When Y2Ir2Ga [C2/c] is calculated with DFT-r2SCAN, the unscreened plasma energy of free electrons is 2.38 eV, the least unscreened plasma energy over polarisations is 1.68 eV, the lowest plasmon is 14.02 eV, the sunlight absorbed by an opaque piece is 47 %, the daylight through a 10 nm film is 28 % and the width of hyperbolic range is 0.00 eV. When tetragonal VFeAl [I4mm] is calculated with DFT-r2SCAN, the unscreened plasma energy of free electrons is 4.12 eV, the least unscreened plasma energy over polarisations is 3.94 eV, the lowest plasmon is 17.81 eV, the sunlight absorbed by an opaque piece is 45 %, the daylight through a 10 nm film is 21 % and the width of hyperbolic range is 0.00 eV. We ran DFT-r2SCAN on orthorhombic La2Pt9Ga [Cmmm] and found that its unscreened plasma energy of free electrons is 3.59 eV, its least unscreened plasma energy over polarisations is 3.33 eV, its lowest plasmon is 12.03 eV, its plasmonic quality −ε1/ε2 at 633 nm is 0.21, its sunlight absorbed by an opaque piece is 37 % and its daylight through a 10 nm film is 19 %. When hexagonal Lu3PtAl3Si2 [P-62m] is calculated with DFT-r2SCAN, the unscreened plasma energy of free electrons is 3.46 eV, the least unscreened plasma energy over polarisations is 3.05 eV, the lowest plasmon is 16.23 eV, the sunlight absorbed by an opaque piece is 49 %, the daylight through a 10 nm film is 18 % and the width of hyperbolic range is 0.00 eV. We ran DFT-r2SCAN on tetragonal Ta5WMn4 [P4/mmm] and found that its unscreened plasma energy of free electrons is 4.42 eV, its least unscreened plasma energy over polarisations is 3.62 eV, its lowest plasmon is 22.78 eV, its sunlight absorbed by an opaque piece is 42 %, its daylight through a 10 nm film is 13 % and its width of hyperbolic range is 0.00 eV. We ran DFT-r2SCAN on monoclinic MgSi [P21/m] and found that its unscreened plasma energy of free electrons is 3.14 eV, its least unscreened plasma energy over polarisations is 2.26 eV, its lowest plasmon is 14.93 eV, its sunlight absorbed by an opaque piece is 48 %, its daylight through a 10 nm film is 17 % and its width of hyperbolic range is 0.03 eV. When orthorhombic PrIrGe2 [Immm] is calculated with DFT-r2SCAN, the unscreened plasma energy of free electrons is 3.10 eV, the least unscreened plasma energy over polarisations is 2.24 eV, the lowest plasmon is 16.48 eV, the sunlight absorbed by an opaque piece is 51 %, the daylight through a 10 nm film is 30 % and the width of hyperbolic range is 0.00 eV. When HfZn5 [P-62m] is calculated with DFT-r2SCAN, the unscreened plasma energy of free electrons is 3.93 eV, the least unscreened plasma energy over polarisations is 3.77 eV, the lowest plasmon is 12.95 eV, the sunlight absorbed by an opaque piece is 44 %, the daylight through a 10 nm film is 18 % and the width of hyperbolic range is 0.00 eV.